DFT results

According to PBEsol, rhombohedral ordered Ga0.5Al0.5As (space group #166) has a near-Fermi-level density of states (DOS, window half-width ≈ 0.2 eV) of 0.503 states/eV per atom, an average band velocity magnitude at EF of 7.406 10⁵ m/s, a modulus of rigidity (Hill average) of 22.31 GPa, a VRH-averaged elastic modulus E of 61.44 GPa, an elastic modulus C11 of 111.1 GPa and an elastic modulus C12 of 64.21 GPa.
According to AM05, trigonal AlNbCO (space group #156) (lattice fixed to that of AlNbCN) has a near-Fermi-level density of states (DOS, window half-width ≈ 0.2 eV) of 0.188 states/eV per atom and an average band velocity magnitude at EF of 4.032 10⁵ m/s.